Simulation summary

Compound, Space group, Case, Theory, Remark, Result
NaCaTlSn, F-43m, -, r²SCAN, -, atomic volume 28 A^3/atom
Mg2SSe, I-42d, "(110) surface, 10.2 Å film", HSE, -, theoretical smallest direct gap 3.901 eV
2H-niobium disulphide, -, "iridium atom occupying a niobium lattice site, substitution level 1/8", HSE06+D3(BJ), "doubtful: the cells may differ in a second way, such as a distortion that only some of them made, so their differences needn't come from the stated change", density of states within about 0.4 eV of the Fermi energy 0.269 states/eV per atom
Ti2TeSe6, C2/m, "2D slab, thickness 1 layer", r²SCAN+D3(BJ), -, mean distance to the closest neighbouring atom 2.571 Å; out-of-plane distance between the outermost atoms 3.136 Å; unit-cell edge length a 3.687 Å; unit-cell edge length b 19.41 Å